First-principles data

Formula, Space group, System, Functional, Lowest optical phonon at the zone centre (negative if imaginary) [cm⁻¹]
Ge₅S₂Se₃, I4/mmm, -, AM05, -102.3
Pb2H2O2ClBr, P3m1, -, SevenNet-0 (machine-learned potential), 26.39
Mg₂NbPd₃, P4/mmm, +1% biaxial strain in the (100) plane, r2SCAN, 80.83
Sc₂PbSnO₆, R3, +1% biaxial strain in the (0001) plane, SevenNet-l3i5 (machine-learned potential), 74.19
LiScPb2O6, R3, -, MACE-MPA-0 (machine-learned potential), 107.0
In₇P₂As₃Sb₂, R3m, -2.25% uniaxial strain along [1-100], r2SCAN, 22.81
Mg₄HgZnTe₆, P3m1, -, HSE06, 19.10
Ge₂N₂S, I4/mmm, -, HSE06, -214.4